Crystal; Symmetry; Method; Result
ScMg2Rh2; Cmmm; r²SCAN; "bare Drude plasma energy 4.76 eV; minimum unscreened ħω_p over polarizations 4.12 eV; lowest plasmon energy ħω_pl 10.17 eV; negative of the ratio of the real to the imaginary part of the permittivity at 633 nm 0.66; solar absorptance at zero transmittance 38 %; luminous transmittance T_lum for a 10 nm thin film 38 %"
MgPd2Al; P4/mmm; r²SCAN; "volume-normalized absorption cross section of a small nanosphere in water (400–700 nm) 37 μm²/μm³; volume-normalized absorption cross section of a small nanosphere in water (700–1350 nm) 1.7 μm²/μm³"
Ca2Au2In; P4/mbm; r²SCAN; "Fermi-level DOS projected onto Ca 3d orbitals (per eV per Ca atom) 0.43; Fermi-level DOS projected onto Au 5d orbitals (per eV per Au atom) 0.058; Fermi-level DOS projected onto In 5s orbitals (per eV per In atom) 0.045; Fermi-level DOS projected onto In 5p orbitals (per eV per In atom) 0.93"
C15H10N4O2; P-1; r2SCAN+rVV10; "electron effective mass at 15° from the normal to the bc plane 2.0 m0; effective mass of electrons at an angle of 13° to the crystallographic b axis 5.2 m0"